{"formula": "near-interface Ge dangling-bond defect backed by one Ge and two Si at SiO2 on relaxed Si0.5Ge0.5(001)", "case": "0.9 Å into the Si0.5Ge0.5 from interface 1, total charge 0, reaction: Ge• + HF → Ge-F + H", "xc": "HISS", "remark": "one path at one site in one model; not checked against measurements", "reaction energy for infinitely separated reactants and products [eV]": 1.02}
{"formula": "dangling bond of C3≡Si• type near the Al2O3/4H-SiC(0001) interface", "case": "0.9 Å into the 4H-SiC from interface 1, the Si face, (0001), of 4H-SiC against Al2O3, total charge 0, reaction: Si• + H2 → Si-H + H", "xc": "RPBE", "remark": "one path at one site in one model; the same calculation in HSE06 missed its lab check", "reaction energy for infinitely separated reactants and products [eV]": 1.08}
{"formula": "dangling Ge orbital (three Ge back-bond partners) close to the boundary between a nitrided GeO2 dielectric and (001)-oriented Ge", "case": "0.9 Å into the Ge from interface 1, total charge 0, reaction: Ge• + H2 → Ge-H + H", "xc": "RPBE", "remark": "one path at one site in one model; an end point may not be fully relaxed; not checked against measurements", "reaction energy for infinitely separated reactants and products [eV]": 1.86}
{"formula": "SiO2/Si0.75Ge0.25(110) strained to Si", "case": "Si dangling bond (backed by three Si, a centre of the Pb family) near the interface, 0.9 Å into the Si0.75Ge0.25 from interface 1, total charge 0, reaction: Si• + HF → Si-F + H", "xc": "LC-ωPBE", "remark": "one path at one site in one model; not checked against measurements", "reaction energy for infinitely separated reactants and products [eV]": 0.18}